clean β-Si₃N₄(0001) slab, surface Si atom (bonded to 3 N, and to Cl of the adsorbate; 0.3 Å below the adsorbate-free surface's top heavy atom; Si-N 1.70 to 1.76 Å, Si-adsorbate Cl 2.08 Å) beside intact adsorbed TaCl5, coverage 0.67 per nm² / r²SCAN on r²SCAN+rVV10 geometries (remark: the surface is metastable, as it has a lower form; partly dissociated, with a bond stretched by over 18%) / Bader atomic charge q(Si) in the electronic ground state: 3.03 e / Bader atomic charge q(Si) in the core-hole final state, hole charge counted: 2.83 e
surface-hydroxylated (0001) α-Al₂O₃ (areal density of bridging OH = 15.3 nm⁻²), Si atom (in C2H7NSi; bonded to H and N, and to 2 O of the surface) of the adsorbed product of the step O-H* + O-SiH(NMe2)2* → (O)2SiH(NMe2)* + HNMe2 (earlier: SiH(NMe2)3 binds at O-H and loses NMe2 as HNMe2), coverage 0.73 per nm² / r²SCAN on r²SCAN+rVV10 geometries (remark: the product may have lower forms) / Bader atomic charge q(Si) in the electronic ground state: 3.04 e / Bader atomic charge q(Si) in the core-hole final state, hole charge counted: 2.90 e / number of electrons gained by the adsorbate on core-hole formation from Bader analysis, which overestimates the charge transfer: 0.48
clean Ta(110) surface, Si atom (in SiH; bonded to H, and to 4 Ta of the surface) of the adsorbed product of the step SiH3* → SiH2* + H* (earlier: SiH4 dissociates at its bond to H), coverage 0.81 per nm² / r²SCAN on r²SCAN+rVV10 geometries (remark: the product may have lower forms) / Bader atomic charge q(Si) in the electronic ground state: 0.34 e / Bader atomic charge q(Si) in the core-hole final state, hole charge counted: -0.37 e / number of electrons gained by the adsorbate on core-hole formation from Bader analysis, which overestimates the charge transfer: 1.37
h-BN (#194), C_N-Si_B pair, at the measured lattice, charge 0, atom: Si with 1 C at 1.64 Å and 2 N at 1.64 Å, part of the defect / r2SCAN meta-GGA / ground-state q_Bader(Si): 2.83 e
clean β-Ga₂O₃(010) slab, Si atom (in C3H9Si; bonded to 3 C, and to O of the surface) of reacted SiHMe3 (split into C3H9Si (on O) and H (on Ga)), coverage 0.73 per nm² / r²SCAN on r²SCAN+rVV10 geometries (remark: the surface is metastable, as it has a lower form; other products may be lower) / Bader atomic charge q(Si) in the electronic ground state: 2.88 e / Bader atomic charge q(Si) in the core-hole final state, hole charge counted: 2.18 e / number of electrons gained by the adsorbate on core-hole formation from Bader analysis, which overestimates the charge transfer: 0.23
4H-SiC, B_C-Cl_C pair, 4H polytype, charge 0, on the C site with 4 Si at 1.88 to 1.90 Å and the C site with 4 Si at 1.89 Å / r2SCAN meta-GGA / q_Bader(Si) for one atom 3.7 Å from the defect center: 1.95 e / q_Bader(C) for one atom 3.9 Å from the defect center: -2.74 e / average Bader charge of 3 C atoms 4.1 Å from the defect center: -2.74 e / net Bader charge of one carbon atom located 4.5 Å from the center of the defect, for the lower-valued of 2 kinds of site there: -2.81 e / Bader charge of one C atom 4.5 Å from the defect center (higher value of the 2 types at that distance): -2.75 e / q_Bader(C) for one atom 4.7 Å from the defect center: -2.73 e
bare C54-TiSi2(001), surface Si atom (bonded to 4 Ti and 2 Si, and to 2 C and Co of the adsorbate; level with the adsorbate-free surface's top heavy atom) beside intact adsorbed dicobalt hexacarbonyl tert-butylacetylene, coverage 0.64 per nm² / r²SCAN on r²SCAN+rVV10 geometries (remark: the thin slab distorts; the surface is metastable, as it has a lower form; partly dissociated, with a bond stretched by over 18%) / Bader atomic charge q(Si) in the electronic ground state: 0.33 e / Bader atomic charge q(Si) in the core-hole final state, hole charge counted: -0.46 e
clean m-ZrO₂(1̄11), Si atom (in Cl2Si; bonded to 2 Cl, and to 2 O of the surface) of the adsorbed product of the step SiCl3* → SiCl2* + Cl* (earlier: Si2Cl6 dissociates at its bond to SiCl3; SiCl3 = trichlorosilyl), coverage 0.75 per nm² / r²SCAN on r²SCAN+rVV10 geometries (remark: the product may have lower forms) / Bader atomic charge q(Si) in the electronic ground state: 3.06 e / Bader atomic charge q(Si) in the core-hole final state, hole charge counted: 2.92 e / number of electrons gained by the adsorbate on core-hole formation from Bader analysis, which overestimates the charge transfer: 0.47